Within mTASK, In substituting for Sn (site 2 of 2) in Ca9Sn3O2 (P-3m1) (1 in 6) is found to have a net spin moment of the cell of 1 μB and a largest spin moment on one atom of 0.082 μB. Within DFT-PBEsol, orthorhombic CuAl2AsSe2 (F222) (remark: doubtful: it relaxed to a cell whose proportions differ from the given one's by over 8%) is found to have a hole mass (harmonic mean over directions) of 0.304 m_e, a shear modulus (Hill average) of 31.25 GPa, a Young's modulus (Hill average) of 82.00 GPa, an elastic constant C11 of 125.0 GPa, an elastic constant C12 of 35.91 GPa and an elastic constant C13 of 58.36 GPa. A neutral missing Pt atom in rhombohedral SrPtAuIn (R3m) (32-atom cell, chemical potentials of the pure elements) was studied in DFT-PBEsol, where its formation energy equals 0.85 eV. Fe incorporated on the Al sublattice in tetragonal ordered Hf0.5Zr0.5In0.5Al0.5 (P4mm) (1/8 substitution) was studied in DFT-r2SCAN, where its lattice constant a equals 3.052 Å, its lattice constant c equals 8.641 Å, its mean distance from the doped site to its 12 nearest neighbours equals 2.944 Å and its change in volume per atom equals -0.656 %. The (110) surface of NbNi2Al (P4/mmm) (13.7 Å film) was studied in DFT-r2SCAN, where its mean distance to the nearest neighbour equals 2.480 Å, its distance between the film's outermost nuclei equals 12.08 Å and its shortest distance between two atoms equals 2.342 Å. Within r2SCAN+rVV10, I incorporated on the Te sublattice in tetragonal TaSiTe (P4/nmm) (1/8 substitution) is found to have a substitution energy of 0.46 eV. Within RPA@r2SCAN, orthorhombic Ru2CoNiAl4 (Cmmm) is found to have an energy of mixing from RuCoAl2 and RuNiAl2 in the P4/mmm structure of -8.585 meV/atom. A neutral H interstitial defect in tetragonal Sr3Fe2O4Cl2 (I4/mmm) (periodic cell with 33 atoms) was studied in DFT (LDA), where its density of states within about 0.4 eV of the Fermi level equals 0.389 states/eV per atom, its spin polarisation near the Fermi level equals -77.28 %, its net spin moment of the cell equals 19.26 μB and its largest spin moment on one atom equals 3.021 μB. A sheet of Pt3NiO8 (R-3m) (1 layer) was studied in DFT-HSE06, where its calculated band gap equals 2.30 eV. A neutral missing Y atom (14-fold site) in orthorhombic Y3Si (Pnma) (32-atom supercell, Y-rich conditions) was studied in r2SCAN+rVV10 (remark: doubtful: it includes the strain energy of another functional's geometry), where its formation energy equals 2.87 eV. BaNiGa2 (R-3m) was studied in DFT-PBEsol, where its volume equals 21.9 Å³/atom. Zn incorporated on the Mg sublattice (14-fold site) in tetragonal Ca2Mg3Y (P4/mmm) (1/12 substitution) was studied in DFT-PBEsol, where its density of states within about 0.4 eV of the Fermi level equals 0.903 states/eV per atom. HfS2 (C2/m) was studied in AK13, where its hole mass (harmonic mean over directions) equals 1.238 m_e. cubic Y4Po3Te (Pm-3m) was studied in rev-vdW-DF2 (remark: doubtful: the cell and its end members may not have kept one structure), where its energy of mixing from YPo and YTe in the Fm-3m structure equals 7.360 meV/atom. Within DFT-HSE06, trigonal AuAgCuIn (P3m1) (remark: doubtful) is found to have a mean Fermi velocity of 9.479 10⁵ m/s. A neutral Ba interstitial in cubic Ba2YPdO6 (Fm-3m) (40-atom cell, chemical potentials of the pure elements) was studied in vdW-DF-cx (remark: doubtful: it includes the strain energy of another functional's geometry), where its formation energy equals 2.51 eV. A neutral S vacancy (site 2 of 5) in Ti2Sn3S10 (P-3m1) (45-atom cell) was studied in rVV10, where its calculated widest gap near the Fermi level equals 0.342 eV and its calculated gap between filled and empty levels equals 0.342 eV. The (010) surface of La6CuSe5 (C2/m) (6.4 Å film) was studied in HSEsol, where its work function equals 2.78 eV. Within DFT-r2SCAN, the tetragonal Co3CuAl2(110) surface (P4mm) (slab thickness = 3.9 Å) is found to have a work function of 4.50 eV. tetragonal CrTaC2 (P4/mmm) was studied in HISS, where its calculated band gap equals 0.00 eV. Within DFT-r2SCAN, a neutral missing S atom in tetragonal Ba2Fe2OS2F2 (I4/mmm) (36-atom cell, chemical potentials of the pure elements) is found to have a formation energy of 3.21 eV. Ag incorporated on the Ti sublattice in trigonal Zr3Ti3NiSb2 (P31m) (1/9 substitution) was studied in vdW-DF2 (remark: doubtful: it includes the strain energy of another functional's geometry), where its substitution energy equals 0.65 eV. Fe substituting for W in ZrNbW4 (F-43m) (1 in 16) was studied in DFT-HSE06, where its density of states within about 0.4 eV of the Fermi level equals 0.449 states/eV per atom. Ga substituting for Hg (site 1 of 2) in Hg3ZrSe2Cl6 (P21/c) (8.33% Ga) was studied in r2SCAN+rVV10, where its net spin moment of the cell equals 1 μB and its largest spin moment on one atom equals 0.253 μB.